First-principles data

With HSE06, we obtain for Li2CdSnS3Se (Cm) a calculated E_g of 2.69 eV. With MS0, we obtain for Hf2PtSe6 (P-3m1) a calculated E_g of 0.37 eV. With B3PW91, we obtain for Ag2ZnSiSe4 (I-42m) (on the lattice of Ag2ZnSiS4) a calculated E_g of 2.23 eV. Calculations on RbBeCl3 (Cmc21) with HISS yield a calculated E_g of 7.38 eV. Calculations on Zn3Ag3Al2 (P-62m) with HSE06 yield a calculated E_g of 0.00 eV. Calculations on Zr2CoGe (P21/m) with HSEsol yield a calculated E_g of 0.00 eV. With HISS+SOC, we obtain for LaZn3Ga (I4mm) a calculated E_g of 0.00 eV. Calculations on Pd5In (P4/mmm) with OFR2 yield a calculated E_g of 0.00 eV. In the lab, unstrained HfS2 (P-3m1) shows a band gap of 1.96 eV. With HSE06+D3(BJ), we obtain for 1T-HfS2 (P-3m1) (+1.2% shear strain between [1-100] and [11-20]) a calculated E_g of 1.82 eV. Calculations on MgZn7O8 (P3m1) (+1.5% biaxial strain in the (0001) plane) with DD-r2SCANH yield a calculated E_g of 3.80 eV. With r2SCAN, we obtain for LaZrNbO6 (P312) a calculated E_g of 4.20 eV. Calculations on Ti2Nb4C3 (P-3m1) with LDA yield a calculated E_g of 0.00 eV.